formula	system	method	remark	calculated majority-channel Ga s gap-level centroid, E − E_VBM [eV]	calculated E_min − E_VBM of the majority-spin Ga s in-gap band [eV]	calculated upper edge of the majority-spin Ga s in-gap level relative to the VBM [eV]	fractional occupation of the majority-spin Ga s level within the gap [%]	localisation on Ga of the majority-spin Ga s defect level in the gap [%]
ZnSe (F-43m) at 6.25% Ga occupancy of the Zn site (1.4×10²¹ Ga atoms per cm³)	neutral dopants in a periodic supercell, undoped r2SCAN lattice parameters, without SOC	HSE06 on r²SCAN geometries	not checked against measurements; its carriers are neither clearly free nor bound	2.39	2.25	2.44	100	36